Calculated properties

Crystal; Symmetry; Case; experiment; Method; Remark; Effective mass of electrons [mₑ]
In3Se2S; -; sheet; -; LDA; -; 0.18
GaSbS3; C2/m; -; -; PBE+D3(BJ); doubtful; 1.11
SnSiC2; P-4m2, no. 115; on the lattice of GeSiC2; -; r²SCAN+rVV10; -; 0.29
Hf2ZrGeO8; P2, no. 3; on the lattice of Hf2TiGeO8; -; PBEsol; -; 1.31
CdGa2GeN4; I-4, no. 82; -; -; WC; -; 0.13
ZrTi3O8; C222, no. 21; +0.5% uniaxial strain along [010]; -; r²SCAN+rVV10; -; 0.70
MgZn2Se3; Imm2, no. 44; -; -; RPBE; -; 0.15
SnGeSi2O8; Cmmm; at 10 GPa; -; PBEsol; -; 0.33
arsenopyrite (iron arsenide sulfide); -; -2.25% biaxial strain in the (001) plane; -; PBEsol; -; 2.13
zinc-blende GaAs; F-43m; -; electron mass = 0.067 m_e (bulk); PBE; -; 0.03
TlPbCl2Br; Pmma, no. 51; -; -; GLLB-SC; -; 0.54
Ge2Y2Te5; P-3m1; -; -; PBE; -; 0.19
Al5SbAs4; R3m; -; -; PBEsol; -; 0.32
Al2Se3; R-3c; -; -; PBEsol; -; 0.10
Zr3N2O3; Cmc21, no. 36; -2.25% biaxial strain in the (001) plane, other dimensions held; -; PBE; -; 1.09
double perovskite MgPb2TeO6; Fm-3m, no. 225; -0.75% biaxial strain in the (001) plane; -; r2SCAN; -; 0.49
BaHfTi2O7; Imma, no. 74; at 12 GPa; -; r2SCAN; doubtful: the result may have an error that comes from the set-up or the analysis; 0.92
GaB3N2P2; P3m1, no. 156; on the lattice of AlB3N2P2; -; r²SCAN+rVV10; -; 0.33
Cd3MgSe3Te; P3m1, no. 156; +1.5% uniaxial strain along [11-20], other dimensions held; -; PBEsol; -; 0.08
magnesium germanium nitride; P21/c, no. 14; -2% biaxial strain in the (010) plane; -; RPBE; -; 0.24
SnSi2O6; C222, no. 21; -; -; mBJ; -; 0.87
AlBN2; P-4m2, no. 115; -3.6% biaxial strain in the (001) plane, other dimensions held; -; LDA (VWN); -; 0.50
R-diniobium pentoxide; -; -; Nb2O5 (phase not stated): electron mass = 3 m_e (density-of-states); PBE; -; 0.59
HfZrN2Br2; -; two-dimensional (2D) nanosheet, +1.5% uniaxial strain in its plane, at right angles to a shortest lattice vector; -; LDA; -; 0.62